r2SCAN on r2SCAN+rVV10 geometries run on clean Ir(111), Ru atom (in O3Ru; bonded to 3 O, and to Ir of the surface) of the adsorbed product of the step RuO4 → RuO3* + O*, coverage 0.98 per nm² (remark: the product may have lower forms) finished: ground-state partial charge on Ru from Bader analysis = 1.48 e, Ru Bader charge (core-hole state, incl. hole charge) = 1.05 e, number of electrons gained by the adsorbate on core-hole formation from Bader analysis, which overestimates the charge transfer = 1.14
transition-state theory on RPBE with r2SCAN+rVV10's prefactor run on a single Bi adatom on Mo(211) (remark: the same calculation in r2SCAN+rVV10 missed its lab check on barriers) finished: rate constant k_hop(25 °C) per path, second easiest direction = 3e-09 s⁻¹, rate constant k_hop(100 °C) per path, second easiest direction = 4.2e-05 s⁻¹, rate constant k_hop(250 °C) per path, second easiest direction = 2.3 s⁻¹, rate constant k_hop(400 °C) per path, second easiest direction = 950 s⁻¹
r2SCAN+rVV10 run on Li/Ta co-doped rocksalt AlN with 8.33% Li and 8.33% Ta on the cation sites, stress-free, one quasi-random Al40Li4Ta4N48 cell (remark: not checked against measurements) finished: a = 4.089 Å
r2SCAN-D4/SMD//B3LYP-D4 run on aqueous oxidation of the Si-B bond of SiH2(OH)-BH3⁻ (a cluster model of boron-doped silicon) by H2O2 with NH3, 3 further explicit waters, etchant at 1 mol/L, its parts already together, one-step oxidation (remark: this method missed its lab check; the change with temperature is unreliable) finished: decadic logarithm of the Eyring–Polanyi rate per bond in s⁻¹ at 80 °C with the pre-formed etchant complex at 1 mol dm⁻³ = 2.2
LAK on r2SCAN geometries run on amorphous In-Ga-Zn-O (In:Ga:Zn = 2:1:3), O atom (bonded to 2 In and 2 Zn; 2.17 Å from the defect) at an O vacancy holding two H (charge +2; as one H on metal and a hydroxyl; the missing O was bonded to 4 In; nearest metals In at 2.2 Å, In at 2.2 Å, In at 2.5 Å, Zn at 3.0 Å and In at 3.1 Å) (remark: such values missed their lab check; a learned potential made the glass; includes a lasting rearrangement of the glass) finished: ¹⁷O C_Q = -2.21 MHz
r2SCAN with a full core hole run on amorphous In-Ga-Zn oxide (In:Ga:Zn = 1:2:1), O atom (neighbours Ga at 1.85 Å (which has 4 O), Ga at 1.92 Å (5 O), In at 2.06 Å (4 O)), defect-free, quenched sample 6, 1 eV broadening, energy scale calibrated to ZnO's measured peak (remark: such values missed their lab check; a learned potential made the glass) finished: O K-edge XANES onset energy at σ = 0.25 Mb = 532.62 eV, centroid energy of the O K-edge absorption spectrum between 528 and 548 eV = 538.80 eV, position of the 1st of 3 absorption peaks at the O K edge = 534.6 eV, hν at the 2nd of 3 O K-edge absorption maxima = 536.9 eV, E_peak (O K-edge absorption, peak 3 of 3) = 540.8 eV
ωB97M-V/SMD//B3LYP-D4 run on TS1 for In–N bond cleavage in InCl2(H2O)-NHIn(OH)2(H2O) (InN cluster model) by aqueous HF2⁻, 3 further explicit waters, etchant at 1 mol/L, a path on which the metal first binds the new group; at this point: In-F forms finished: Wiberg index of the scissile In–N bond to the leaving group = 0.50, charge of the central In in Knizia's intrinsic atomic orbital scheme = 1.30 e, IAO atomic charge on the departing N atom = -1.00 e, Wiberg index for the partially formed In-F bond = 0.07
r²SCAN run on cubic diamond (carbon), substitutional O (OC), charge -2, Cs but nearly C2v symmetry, atom: the defect's O, with 2 C as neighbours finished: ∠(C–O–C) = 130 degrees
r2SCAN+rVV10 run on clean Cu(111), surface Cu atom (bonded to 9 Cu, and to O of the adsorbate; 0.1 Å above the adsorbate-free surface's top heavy atom; one of 2 alike) beside intact adsorbed SiMe(OMe)3, coverage 1.14 per nm² finished: d_min(Cu–Cu) = 2.52 Å, longest Cu–Cu bond length = 2.56 Å, Cu(surface)-O(adsorbate) bond distance = 2.25 Å
GGA-PBEsol run on Ta-for-Al substitution at the Σ11 (113)[1-10] STGB of L1₂-ordered Al3Sc, 0.9 solute atoms per nm² (remark: not checked against measurements) finished: E_seg at the most stable site vs. the same site type in bulk Al3Sc (negative if bound) = -0.30 eV
r2SCAN+rVV10 on rev-vdW-DF2 geometries run on bare WC(0001), ending in W, ordered monolayer of the phosphonic acid C4H11O3P (R-PO(OH)2 → RPO3H* + ½ H2, R = butyl) (remark: this kind of calculation missed its lab check) finished: coverage Γ of lowest E per molecule (tested at 3.42, 3.9 and 4.55) = 4.55 molecules/nm²
r2SCAN on r2SCAN+rVV10 geometries run on vacuum-separated ZrO2 (001) slab containing 6 cation planes and constructed from the non-centrosymmetric orthorhombic structure (space group Pca2_1), polar axis c, 1×2 cell, with 2 × (OH⁻ added on the positive face and H⁺ added on the negative face), doped with 1 Be for Zr and 1 O vacancy per 53 Å² cell, dopants in the outermost cation layer at the polarization's positive face (remark: not checked against measurements; includes a lasting rearrangement of the host) finished: dopant solution energy per Be atom, wurtzite BeO consumed and monoclinic ZrO2 released = 0.808 eV per Be
r2SCAN + T-matrix and Boltzmann transport run on diamond cubic silicon, interstitial Ru (Ru_i), neutral, 2 unpaired electrons, 1e20 defects/cm³ (remark: this method missed its lab check; leaves out scattering by the defect's spin or reorientation) finished: mode-averaged phonon-defect scattering rate at ν = 1 THz = 0.43 ns⁻¹, mode-averaged phonon-defect scattering rate at ν = 1.5 THz = 3.0 ns⁻¹, mode-averaged phonon-defect scattering rate at ν = 2 THz = 16 ns⁻¹, mode-averaged phonon-defect scattering rate at ν = 3 THz = 280 ns⁻¹, mode-averaged phonon-defect scattering rate at ν = 4 THz = 120 ns⁻¹, mode-averaged phonon-defect scattering rate at ν = 6 THz = 87 ns⁻¹
GGA-PBEsol run on (0001) surface of β-Si3N4 bearing 6.0 NH2 and 6.0 NH per square nanometer, band of the N-H stretch of hydrogen-bonded NH bonded to two Si (one mode per cell) at the reacting site after the step N-H* + Si(nPr)(OMe)3 → N-Si(nPr)(OMe)2* + MeOH, 1.5 nm² cell (remark: the product may have lower forms) finished: average interatomic distance in the bonds that stretch = 1.046 Å
B2GP-PLYP-D3(BJ)//ωB97X-D3(BJ) run on gas-phase dissociative ionization e⁻ + MgH(NEt2) → Mg(NEt2) + H⁺ + 2 e⁻ (remark: not checked against measurements) finished: thermochemical onset at 0 K = 16.50 eV
r2SCAN+rVV10 run on B3 aluminum antimonide, interstitial Ag (Ag_i) (remark: a lower state may be missing) finished: number of unpaired spins in charge state +1 = 0.0, number of unpaired spins in charge state 0 = 1
rev-vdW-DF2 run on dissociation of adsorbed Si3H8 into adsorbed SiH3SiH2SiH2 and H on the Si-terminated C54-TiSi2(111) surface precovered with 4.4 CH3CH(CH3)O/nm², 1.36 nm² cell (remark: the layer has a lower arrangement that the search missed; the saddle has no imaginary mode on a rigid slab; the surface itself rearranges; counts from the reactant's rearranged layer; the top may be too high, as its layer is in a higher form than the reactant's; the search may have missed a lower arrangement of the layer; the barrier may be too low, as DFT didn't follow the whole path) finished: dTS(Si-H), breaking bond = 2.11 Å, net charge on the adsorbate at the saddle point (Bader partitioning) = -0.90 e, ΔZPE‡ (forward) = -0.07 eV
HSE06+D3(BJ)//r2SCAN+rVV10 run on isolated Ta atom on bare Ge(100) with tilted surface dimers in p(2×2) order (remark: the same calculation in r2SCAN+rVV10 missed its lab check on metal adatoms; it lies within the top layers, so is no ordinary adatom; the program warned about an electronic state) finished: E_ads (vs. isolated atom, negative = bound) = -6.294 eV
r²SCAN run on O vacancy occupied by a single H atom in amorphous Ga-Sn-Zn-O (Ga:Sn:Zn = 1:2:4), charge +1, with H bonded to Zn at 1.64 Å, Ga at 1.70 Å, and 2.62 Å from the nearest O (remark: a learned potential made the glass; this method's wavenumbers just missed their lab check) finished: wavenumber of the stiffest harmonic H mode = 1740 1/cm, Bader net charge on hydrogen = -0.46 e
r2SCAN+rVV10 run on β-ZrF4(100) slab, ligand transfer F* + Zn(CH3)2 → CH3* + ZnF(CH3), which hands CH3 to a top Zr atom (originally bonded to 6 F), 1.54 nm² cell finished: length of the C–Zr bond formed in the reaction, in the product geometry = 2.17 Å
ωB97M-V//ωB97X-D3(BJ) run on gas-phase dissociative electron attachment e⁻ + LaCp2Br → LaCpBr⁻ + Cp (remark: not checked against measurements; spin-contaminated) finished: thermochemical onset at 0 K = 3.73 eV
ωB97M-V/SMD//B3LYP-D4 with no outer waters run on aqueous conversion of [Sc(C5H7O2)(OH)(H2O)3]⁺ (octahedral, singlet, ligand bound by 2 carbonyl O) to [Sc(C5H7O2)(OH)(H2O)4]⁺ (pentagonal bipyramidal, singlet, ligand bound by 2 carbonyl O), balanced by liquid water; ligand, in any protonation state: acetylacetonate (remark: not checked against measurements) finished: ΔG⦵ at 25 °C = 12.7 kJ/mol
PBEsol ΔSCF on r2SCAN+rVV10 geometries run on bare (111) surface of cubic bixbyite In2O3, C atom (bonded to 3 H and N; one of 4 alike) of intact adsorbed SiMe2(NMe2)2, coverage 0.56 per nm² (remark: its lab check passed, but had no case like this) finished: binding energy Eb of the carbon 1s level with respect to the vacuum level of the surface without adsorbates (calibrated to one measured line) = 291.43 eV
rev-vdW-DF2 run on a single Ir adatom on bare ZrN(100) (remark: the same calculation in r2SCAN+rVV10 missed its lab check on barriers; the program warned about an electronic state) finished: lowest hopping diffusion barrier = 0.725 eV
HSE run on sinoite (disilicon dinitride oxide), B-vacancy pair (BSi–VN), in its lowest form at each charge (remark: not checked against measurements) finished: lowest eigenvalue of the elastic dipole tensor in charge state 0 (positive for lattice expansion) = -23.9 eV, intermediate eigenvalue of the elastic dipole tensor in charge state 0 (positive for lattice expansion) = -8.7 eV, maximum eigenvalue of the elastic dipole tensor Pij for q = 0 (positive = expansive) = 2.8 eV
r2SCAN+rVV10 run on Mo(110)/wz-Al0.67Sc0.33N(0001)/Mo(110) heterostructure under short-circuit conditions, 8 cation planes thick, ordered alloy with zigzag chains of the rarer cation, bcc Mo strained to fit the film, abrupt single-domain model, with 1/3 N removed for each outermost cation at its top interface, polarized away from the top interface (remark: not checked against measurements) finished: bulk-normalized out-of-plane polarization at the film's midplane = 103 %
r2SCAN+rVV10 on rev-vdW-DF2 geometries run on clean wurtzite ZnO(10-10), ordered monolayer of the sulfonic acid C8H18O3S (R-SO3H → RSO3* + H*, R = octyl, H* on a surface anion), 2.98 molecules per nm², 1 per cell (remark: this kind of calculation missed its lab check; such changes were mostly too negative) finished: coating-induced work function change Δφ from the vacuum level shift under flat-band conditions = 0.19 eV
harmonic transition-state theory on rev-vdW-DF2 run on reaction Rh(acac)(cod)* → Rh(cyclo[CCH2CH2CHCHCH2CH2CH])(acac)* + H* on Rh(211) precovered with 11.2 H per nm², 1.78 nm² cell, acac: acetylacetonate, cod: 1,5-cyclooctadiene (remark: this method missed its lab check on clean surfaces' barriers; may be too fast, as any rise to the separated fragments isn't counted) finished: log10 of the forward rate coefficient in s⁻¹ at 200 °C = 11.7, log10 of the forward rate coefficient in s⁻¹ at 300 °C = 12.0, log10 of the forward rate coefficient in s⁻¹ at 400 °C = 12.2, log10 of the reactive sticking coefficient at 300 °C, neglecting site blocking by the layer = 0.0
r2SCAN with semicore states run on amorphous In-Zn-O with In:Zn = 1:2, O atom (bonded to 1 In and 3 Zn at 1.98 to 2.08 Å), defect-free, quenched sample 6 (remark: such values missed their lab check; a learned potential made the glass) finished: ¹⁷O C_Q = -3.27 MHz
rev-vdW-DF2 run on the reaction AlH(Cp)* → Al(Cp)* + H* on Al/Cu-terminated η2-CuAl(001) (axes b < c < a) (remark: this method puts whole depositions too far uphill) finished: reaction energy at infinite separation of the adsorbed species = 0.35 eV
HSE run on Si vacancy with added 4 H near the interface of pseudomorphic Si0.75Ge0.25 on Si(001), 3.4 Å into the Si0.75Ge0.25 from interface 1 (remark: one site in one model; a nearby site is lower; a lower state of another sort isn't counted; not checked against measurements) finished: energy required to remove 4 H as free atoms, with the charge staying at 0 = 11.84 eV, binding energy relative to 4 atomic H (positive if bound), EF = 0 at the Si0.75Ge0.25 VBM = 11.84 eV
LAK on r2SCAN geometries run on amorphous In-Ga-Zn-O (In:Ga:Zn = 1:4:1), O atom (of a hydroxyl; neighbours Ga at 1.85 Å (which has 5 O), Zn at 1.94 Å (4 O); H at 0.989 Å; 0.99 Å from the defect) at an O vacancy holding two H (charge +2; as one H on metal and a hydroxyl; the missing O was bonded to 3 Ga and 1 Zn; nearest metals Ga at 1.8 Å, Ga at 2.0 Å, Ga at 2.4 Å, Zn at 2.7 Å and Ga at 3.5 Å) (remark: such values missed their lab check; a learned potential made the glass; the sign means little, as η is near 1) finished: ¹⁷O C_Q = 5.72 MHz, electric-field-gradient (EFG) asymmetry η = 0.98